* ordered Ga₀.₅Al₀.₅As (112̄0) surface in P3̄m1, d_slab = 11.2 Å: DFT-HSE06 density of states within about 0.2 eV of the Fermi energy 0.305 states/eV per atom
* Zr₂PdAl, (110) thin film, slab thickness of about 11 Å: DFT-HSE06 density of states within about 0.2 eV of the Fermi energy 0.469 states/eV per atom
* PdHg in P2₁3: DFT-PBEsol density of states within about 0.2 eV of the Fermi energy 0.419 states/eV per atom
* FeNi₅Ga₂ (100) surface in I4/mmm, d_slab = 9.2 Å: DFT-PBEsol density of states within about 0.2 eV of the Fermi energy 0.795 states/eV per atom, largest local magnetic moment (spin contribution) 3.069 Bohr magnetons
* Rh3Cu in P-6m2, (11-20) surface, 6.7 Å film: HSE12 density of states within about 0.2 eV of the Fermi energy 0.703 states/eV per atom
* Pt₃Ga (101) surface in I4/mcm, d_slab = 4.5 Å: DFT-PBEsol (remark: doubtful) density of states within about 0.2 eV of the Fermi energy 0.927 states/eV per atom
* Nb₈In (100) surface in I4/mmm, d_slab = 14.7 Å: DFT-PBEsol density of states within about 0.2 eV of the Fermi energy 1.132 states/eV per atom
* ScHf₄N₄ in I4/m: DFT-HSE06 density of states within about 0.2 eV of the Fermi energy 0.277 states/eV per atom
* TaTi₄C₅ in I4/m: DFT-PBEsol density of states within about 0.2 eV of the Fermi energy 0.224 states/eV per atom, Voigt–Reuss–Hill shear modulus 208.2 GPa, isotropic Young's modulus in the Voigt–Reuss–Hill (VRH) scheme 501.8 GPa, elastic modulus C11 579.4 GPa, elastic modulus C12 142.9 GPa, elastic modulus C13 127.8 GPa
* BaTiPt (101) surface in P4/nmm, d_slab = 11.6 Å: r2SCAN+SOC density of states within about 0.2 eV of the Fermi energy 1.205 states/eV per atom
* Ag₄Cu₃ (001) surface in C2/m, d_slab = 22.6 Å: DFT-HSE06 density of states within about 0.2 eV of the Fermi energy 0.232 states/eV per atom
* Hf₂MoRu (110) surface in P4/mmm, d_slab = 11.4 Å: mBEEF density of states within about 0.2 eV of the Fermi energy 1.113 states/eV per atom